Computed values

With HISS, we obtain for a (11-20) slab of trigonal Ni₂Ag₂In₅Bi [P3m1] (6.8-Å-thick slab) an electron work function of 4.27 eV.
With GGA-PBEsol, we obtain for the (100) surface of Ga2STe2 [Imm2] (12.3 Å film) an ionization energy of 5.44 eV.
With HSE06 hybrid DFT, we obtain for a neutral B vacancy defect (Vac_B) in rhombohedral YB [R-3m] (boron-rich, 28 atoms/cell) (remark: doubtful: it includes the strain energy of another functional's geometry) a defect formation energy of 2.27 eV.
Calculations on a neutral O interstitial in Sc2ZrGa9 [P4/mmm] (24-atom cell) with DFT-LDA yield an electronic DOS in a window of about ±0.4 eV centered on the Fermi energy of 0.377 states/eV per atom.
Calculations on monoclinic W₂CoRuCu₃Ni [C2/m] with r2SCAN meta-GGA yield a longitudinal acoustic velocity (polycrystalline average) of 5.090 km s⁻¹, a polycrystalline shear wave velocity of 2.392 km s⁻¹ and an elastic Debye temperature θD of 343.7 K.
With PET-MAD-S 1.6 (machine-learned potential), we obtain for InAl5Sb5As [Pm] a ΔHf of -0.29 eV/atom.
With HSE06 hybrid DFT, we obtain for monoclinic AlGaSeSTe [Cc] a volume of 27.6 Å³ per atom.
Calculations on a (101) slab of tetragonal AuAg₂S₂ [I4/mmm] (10.8-Å-thick slab) with GGA-PBEsol yield a specific surface energy of 0.34 J/m^2.
With CHGNet 0.3.0 (machine-learned potential), we obtain for tetragonal Sr₂Ag₂NiO₂Se₂ [I4/mmm] a modulus of rigidity (Hill average) of 14.39 GPa, a Young's modulus (Voigt–Reuss–Hill average) of 39.88 GPa, a single-crystal elastic constant C11 of 100.9 GPa, a single-crystal elastic constant C12 of 62.59 GPa, a single-crystal elastic constant C13 of 41.33 GPa and a single-crystal elastic constant C33 of 61.20 GPa.
With GGA-PBEsol, we obtain for the (110) surface of MgZrIrIn [F-43m] (6.9 Å film) an electron work function of 3.94 eV.
With r2SCAN meta-GGA, we obtain for a neutral Si vacancy in SnGe2SiO8 [P2/m] (48-atom cell) an average outward displacement of the defect's nearest neighbors of 0.201 Å and a maximum host-atom displacement of 0.297 Å.
Calculations on monoclinic ordered LaLuTeSe₀.₅S₀.₅ [P2/m] with r2SCAN meta-GGA yield a ΔHf of -1.78 eV/atom.
Calculations on a (10-10) slab of hexagonal Hf₃Ti₃Ge₂Si [P-62m] (6.0-Å-thick slab) with HSE06 hybrid DFT yield an electronic DOS in a window of about ±0.2 eV centered on the Fermi energy of 0.821 states/eV per atom.
With rVV10, we obtain for trigonal SiBiTe₃ [P-31m] an incompressibility of 25 GPa.
With PET-OMat-S (machine-learned potential), we obtain for orthorhombic TaTi₄Tl₃ [Cmmm] an incompressibility of 113 GPa.
Calculations on Sc3Cu3SiGe2 [P-62m] with GGA-PBEsol yield a frequency of the lowest Γ-point optical mode (negative values denote imaginary frequencies) of 118.5 cm^-1.